With PBEsol, we obtain for ordered Al0.4In0.4Ga0.2N (space group R-3m) (remark: without LO-TO splitting) a highest Γ-point phonon frequency of 692 cm⁻¹.
With LDA, we obtain for BaCoIrO6 (space group P312) a cell volume per atom of 13.4 Å^3/atom.
Calculations on CaCu2Sn2 (space group C2/m) (-1.5% uniaxial strain along [001], other dimensions held) with r2SCAN yield a nearest-neighbor distance averaged over all atoms of 2.654 Å, a shortest bond length from Ca to its first coordination sphere of 3.085 Å and a longest Ca–X distance (X = first-shell neighbor) of 3.831 Å.
With r2SCAN+D3(BJ), we obtain for TlAlPAs (space group P-4m2) a m_e* of 0.06 m0.